Simulation summary

SiHMe3 adsorbed on amorphous SiO2 with 4.1 Si-CH3 per nm², undissociated, 0.69 molecules/nm² by r2SCAN+rVV10 (remark: not checked against measurements; one small patch, and a learned potential made the glass) -> adsorption energy (negative if bound) -0.42 eV
CoCp(CO)2 adsorbed on Si(100)-(2×1), with one Cl on each dimer atom, coverage 0.85 per nm², intact by RPBE-D3//r2SCAN+rVV10 (remark: not checked against measurements) -> adsorption energy (negative if bound) -0.39 eV
WCl5/α-Al2O3(0001) adsorption system, bare surface, undissociated, 0.73 molecules/nm² by ωB97M-V//r2SCAN+rVV10 (remark: not checked against measurements; at best metastable, as a reacted form is lower in r2SCAN+rVV10; a bond of the surface opens) -> adsorption energy (negative if bound) -3.22 eV
acetylacetone (enol) adsorbed on hydroxylated monoclinic HfO2(001), with 7.6 bridging OH per nm², undissociated, 0.95 molecules/nm² by r2SCAN+rVV10 (remark: not checked against measurements; at best metastable, as a reacted form is lower in r2SCAN+rVV10) -> adsorption energy (negative if bound) -1.21 eV